Computed values

| Crystal | Symmetry | Case | Theory | Result |
|---|---|---|---|---|
| ordered Hf<sub>0.5</sub>Zr<sub>0.5</sub>O<sub>2</sub> | No. 7 | H–Al complex (H<sub>i</sub>–Al<sub>Zr</sub>), polar orthorhombic polymorph, Hf/Zr ordered in alternate (001) layers, net charge -2, local symmetry C1 | r2SCAN | H–Hf bond length at the defect (96-site supercell, single k-point) 1.997 Å; net μ<sub>spin</sub> 0 Bohr magnetons |
| o-HfO<sub>2</sub> | No. 29 | H–F complex (H<sub>i</sub>–F<sub>O</sub>), net charge 0, oxygen site of coordination number 3, defect symmetry C1 | r2SCAN | minimum H-Hf bond distance at the defect site 1.957 Å; F–H bond length at the defect 2.038 Å; net μ<sub>spin</sub> 0 Bohr magnetons |